Computed values

Calculations on In$_3$Al$_3$P$_3$Sb$_2$As [Pmm2] with DFT (LDA) (remark: doubtful: it includes the strain energy of another functional's geometry) yield a mixing enthalpy with respect to Pmm2 InAlPAs and Pmm2 InAlPSb of 11.47 meV/atom.